Computed values

When a vacuum-separated HfO2 (111) slab containing 6 cation planes and constructed from the non-centrosymmetric orthorhombic structure (space group Pca2_1) (polar direction c, 45 Å² surface cell with 1 H⁺ attached to the negative face and 1 OH⁻ to the positive face) is calculated with one-shot HSE06 on r2SCAN+rVV10 orbitals and geometries (remark: not checked against measurements; sensitive to the arrangement of H; the k-mesh can miss a band edge), the electron affinity χ of the positively poled surface, referenced to the bulk conduction band minimum is 1.58 eV and the depth of the bulk conduction band minimum below the vacuum level of the negative polar face is 1.02 eV.